monoclinic zirconia (P2₁/c, monoclinic), Ca_{Zr}-V_{O} associate, charge +1, spin 1/2, on the O site with 3 Zr at a mean 2.09 Å, about C1 symmetry, nucleus: Zr with 7 O at 2.03 to 2.27 Å, 2.15 Å from the atom with the most spin | HSE06 (remark: this charge is never the stable one; the isotropic part lacks core polarization) | axial hyperfine parameter b of ⁹¹Zr (defined by A∥ = a + 2b): 0.40 MHz
HZO (HfZrO₄) (Pc, monoclinic), C_{O}-Si_{Hf} associate, polar orthorhombic phase, Hf and Zr in alternate (001) planes, charge +1, spin 1/2, on the O site with 2 Hf and 1 Zr at a mean 2.11 Å, about C1 symmetry, nucleus: Zr with 7 O at 2.09 to 2.26 Å, 3.12 Å from the atom with the most spin | DD-PBE0 on HSE06 geometries (remark: the isotropic part lacks core polarization) | axial hyperfine parameter b of ⁹¹Zr (defined by A∥ = a + 2b): -1.76 MHz